DFT results

* triclinic Rb4TeO5 (space group P-1, no. 2): r2SCAN, averaged at 300 K, over all directions ⟨m_h*⟩ 7.14 m0
* trigonal Hf3TeSe5 (space group P31m, no. 157): r2SCAN+rVV10, without spin-orbit coupling, averaged at 300 K, over all directions ⟨m_h*⟩ 0.36 m0
* monoclinic NaSbS2 (space group C2/c): r2SCAN+rVV10, averaged at 300 K ⟨m_h*⟩ 0.35 m0
* Cs2Pd3PtSe6 (space group R-3m): r2SCAN+rVV10, without spin-orbit coupling, averaged at 300 K, over all directions ⟨m_h*⟩ 2.43 m0
* sinoite (disilicon dinitride oxide): r2SCAN, averaged at 300 K, over all directions ⟨m_h*⟩ 2.93 m0
* Lu2Sn2O7 (space group Fd-3m): r2SCAN, without spin-orbit coupling, averaged at 300 K ⟨m_h*⟩ 1.91 m0
* cubic MgZn7Se8 (space group F-43m, no. 216): r2SCAN, averaged at 300 K, over all directions ⟨m_h*⟩ 0.71 m0
* orthorhombic Ca2OBr2 (space group Pnma, no. 62): r2SCAN, averaged at 300 K, over all directions ⟨m_h*⟩ 4.81 m0
* triclinic Sr4HfN4 (space group P-1, no. 2): r2SCAN, averaged at 300 K, over all directions ⟨m_h*⟩ 1.96 m0
* tetragonal NH4AlGeO4 (space group I-4, no. 82): r2SCAN, averaged at 300 K, over all directions ⟨m_h*⟩ 3.91 m0
* trigonal TiSnO3 (space group P-31c, no. 163): r2SCAN, without spin-orbit coupling, averaged at 300 K, over all directions ⟨m_h*⟩ 0.50 m0